DFT results

SnGe (Cm, #8) was studied in HSE06 (remark: doubtful: it includes the strain energy of another functional's geometry), where its ΔHf equals 0.07 eV/atom.
The (110) surface of ScNbO4 (C2/m, #12) (3.7 Å film) was studied in MS-B86bl, where its IP equals 6.94 eV.
Mg6Ti11BiO30 (P1) was studied in PBEsol, where its maximum spin magnetic moment on a single atom equals 0.145 Bohr magnetons.
The As_Ge defect (4-fold site) in Ti2IrGe2 (C2/m, #12) (1 in 12) was studied in r²SCAN+D3(BJ)-ATM, where its N(E) within ~0.4 eV of EF equals 0.581 states/eV per atom.